amorphous HfO$_{2}$ with 6.7 OH per 100 Å² of surface, trimethylindium adsorbed on a full inhibitor layer of butanethiol (bound by BuSH + OH* → C4H9S* + H2O; 3.3 per nm²), less one molecule per cell,, 1.19 nm² cell / r²SCAN+rVV10 (remark: one patch of a glass that a learned potential made) / minimum In(molecule)–O(surface) distance 2.34 Å / precursor In height above the top non-hydrogen atom of the undisturbed layer 0.2 Å / Bader net charge of the adsorbate -0.04 e